formula & system & functional & remark & result \\
\hline
model 3 of the SiO2/Si(001) interface & Si dangling bond (backed by three Si, a centre of the Pb family) with added O near the interface, z = 0.9 Å into Si, with z = 0 at interface 1 & DFT-r2SCAN & one site in one model; the site was built around H, so may be tight; a lower structure may be missing; the passivant also bonds to other atoms; includes a wider rearrangement of the stack; its rebonding leaves an atom further out short of a bond; not checked against measurements & defect passivation energy with chemical potentials set by O2 molecules (Fermi energy at Si midgap, negative if exothermic) -4.88 eV; passivation reaction energy (negative if exothermic) from H2O, releasing H2, Fermi level at mid-gap of Si -2.39 eV \\
an As vacancy with added O near the interface of Al2O3 on As-terminated In0.5Ga0.5As(001) & 1.1 Å into the In0.5Ga0.5As from interface 1, the upper As-terminated (001) face of In0.5Ga0.5As against Al2O3 & DFT-HSE06 & one site in one model; not checked against measurements & passivation reaction energy relative to O2 molecules, with the Fermi level at In0.5Ga0.5As midgap (negative if exothermic) -3.34 eV; passivation reaction energy (negative if exothermic) from H2O, releasing H2 (Fermi level at mid-gap of In0.5Ga0.5As) -0.73 eV \\
V_N–O pair near the HfO2/GaN(0001) heterointerface & 1.5 Å inside GaN from interface 1, HfO2/GaN on the (0001) Ga face & DFT-r2SCAN & one site in one model; the defect moves or rebonds away from this site; includes a wider rearrangement of the stack; not checked against measurements & passivation reaction energy relative to O2 molecules, with the Fermi level at GaN midgap (negative if exothermic) -3.40 eV; passivation reaction energy (negative if exothermic) from H2O, releasing H2 (Fermi level at mid-gap of GaN) -0.91 eV \\